1. BiSbTe3 in R3m, sheet, 2 layers: HSE06@PBE (remark: doubtful) E_vac − E_CBM 4.23 eV
2. ordered MgBr1.5Cl0.5, 2D sheet: rSCAN E_vac − E_CBM 2.85 eV
3. GeYSbTe4, 2D sheet: GGA-PBE (remark: doubtful) E_vac − E_CBM 5.26 eV
4. ordered In0.25Ga0.5Al0.25P(0 1 0) slab in Cm, monoclinic, 3.9 Å thin film: HSE06@PBE E_vac − E_CBM 3.46 eV
5. LaAlO3 in I4/mcm, (100) surface, 10.8 Å film: GGA-PBE E_vac − E_CBM 2.36 eV
6. zinc monoselenide, slab cut parallel to the (110) plane, thickness ≈ 8 Å, O substituted for the outermost Se: GGA-PBEsol E_vac − E_CBM 4.96 eV
7. ordered Hf0.5Zr0.5O2(0 1 0) slab in P2_1/m, monoclinic, 7.2 Å thin film: GGA-PBE E_vac − E_CBM 2.31 eV
8. ordered In0.5Al0.5N, slab cut parallel to the (010) plane, approximately 12 Å thick, indexed in the ordered unit cell, with Sc on the outermost In sites: GGA-PBE E_vac − E_CBM 2.32 eV